{"compound": "Ga5Al3TeSe7", "space_group": "P3m1", "system": "-2.25% biaxial strain in the (0001) plane", "method": "LC-ωPBE", "calculated smallest valence-to-conduction band gap at the same k-point [eV]": 5.956}
{"compound": "Mg2CdTe3", "space_group": "No. 139", "method": "SevenNet-0 (machine-learned potential)", "E_f [eV atom⁻¹]": -0.65}
{"compound": "IrSi2", "space_group": "C2/m", "method": "LDA", "remark": "doubtful: it includes the strain energy of another functional's geometry", "E_f [eV atom⁻¹]": -0.56}
{"compound": "Pb4Zn2Se5Te", "space_group": "No. 156", "method": "PBEsol", "atomic volume [Å^3/atom]": 32.2}
{"compound": "Hg3GeO4", "space_group": "No. 1", "method": "HLE17", "strong optical absorption onset E_onset at 10 μm⁻¹ [eV]": 2.686, "reflectivity R(λ = 589 nm) [%]": 17.54, "real part of the complex refractive index at 589 nm": 2.441, "Im(ñ) at 589 nm": 0.000, "real part of the complex refractive index at 193 nm": 1.683, "Im(ñ) at 193 nm": 0.837}
{"compound": "Fe2Co3Ge", "space_group": "No. 164", "method": "PBEsol+DMFT", "largest lasting magnetic moment of any d shell in the paramagnetic regime [Bohr magnetons]": 2.514, "maximum short-time (τ = 0) d-shell moment [Bohr magnetons]": 2.733}
{"compound": "PbMgPF", "space_group": "P4/nmm", "method": "LDA", "calculated smallest valence-to-conduction band gap at the same k-point [eV]": 0.598}
{"compound": "Rb3OsO4", "space_group": "No. 139", "method": "SCAN+rVV10", "spin polarisation near the Fermi level [%]": 100, "maximum site-projected spin moment [Bohr magnetons]": 0.661}
{"compound": "Rb2AgNbO4", "space_group": "No. 121", "method": "SevenNet-0+D3(BJ) (machine-learned potential)", "remark": "without LO-TO splitting", "ω_max(Γ) [cm^-1]": 773}
{"compound": "Sc2FeCo", "space_group": "No. 123", "method": "LDA", "magnetic moment [Bohr magnetons per atom]": 0.11}
{"compound": "Ge3Si3C2", "space_group": "No. 25", "system": "[001] axis strained uniaxially by -2.4%", "method": "r2SCAN", "atomic volume [Å^3/atom]": 15.7}
{"compound": "In5GaSb6", "space_group": "C222", "method": "PET-MAD-S 1.6 (machine-learned potential)", "remark": "without LO-TO splitting", "ω_max(Γ) [cm^-1]": 196}